DFT results

* cubic LuPt (Fm3̄m): r2SCAN net moment 0.00 μB per atom
* trigonal KNiFeF₆ (P312): r²SCAN+U (remark: the magnetic order is undecided) net moment 0.33 μB per atom
* orthorhombic YOs₃B₂ (Imma): r2SCAN net moment 0.00 μB per atom
* monoclinic RbBe₂F₅ (C2): r2SCAN net moment 0.00 μB per atom
* orthorhombic AlP₂O₅N (Fmm2): r2SCAN net moment 0.00 μB per atom
* orthorhombic Na₂C₂O₅ (Amm2): HSE06 net moment 0.00 μB per atom
* orthorhombic Co₃Be₂Si (Immm): r2SCAN net moment 0.00 μB per atom
* rhombohedral MnGeF₆ (R3̄): r²SCAN+U net moment 0.00 μB per atom
* C14 MoBe2 (P63/mmc): r2SCAN net moment 0.00 μB per atom
* ZnAl2HfN4 (P63mc): r2SCAN net moment 0.00 μB per atom
* hexagonal YbPtP (P6̄m2): r2SCAN net moment 0.00 μB per atom
* rhombohedral CdZnTe₂ (R3m): r²SCAN+rVV10 net moment 0.00 μB per atom
* ZrNbF8 (Cmmm): r2SCAN net moment 0.00 μB per atom
* trigonal Y₂O₂(CN₂) (P3̄m1): r2SCAN net moment 0.00 μB per atom
* triclinic Rb₂Mn₃S₄ (P1): r²SCAN+rVV10 net moment 0.56 μB per atom
* KGaF4 (Cmcm): r2SCAN net moment 0.00 μB per atom
* Ca2Ni5B4 (C2/m): r2SCAN net moment 0.00 μB per atom
* tetragonal MgMn₂O₄ (I4₁/a): r²SCAN+U net moment 0.00 μB per atom [measured: MgMn2O4 (phase not stated): saturation moment per atom 0.029 μB (4.2 K, approximate)]
* cubic RbCu₃As₃ (Pm3̄n): r²SCAN+rVV10 net moment 0.00 μB per atom
* monoclinic ScHf₃Te₂ (C2/m): r²SCAN+rVV10 net moment 0.00 μB per atom
* orthorhombic MnCo₂H₃ (Pnma): r2SCAN net moment 1.02 μB per atom
* orthorhombic LuTaO₄ (Pnna): r²SCANh net moment 0.00 μB per atom
* rock-salt LaO (Fm3̄m): PBE net moment 0.00 μB per atom
* BiAsO3 (P-1): r2SCAN net moment 0.00 μB per atom
* orthorhombic CsPrCdTe₃ (Cmcm): PBE (remark: 4f moments left out) net moment 0.00 μB per atom
* monoclinic Sc₃Co (C2/m): PBEsol net moment 0.00 μB per atom
* Ta2Ni4P (P42/mnm): r2SCAN net moment 0.00 μB per atom
* Ba2LaVO6 (Cmc21): PBE net moment 0.00 μB per atom
* monoclinic FeTiO₃(OH) (Pc): r²SCAN+U net moment 0.00 μB per atom
* ScCrF5 (P-1): r²SCANh net moment 0.00 μB per atom
* orthorhombic KMn₄AsS₃ (Cmmm): r2SCAN net moment 0.00 μB per atom
* tetragonal Cs₂AgCl₄ (I4/mmm): HSEsol net moment 0.14 μB per atom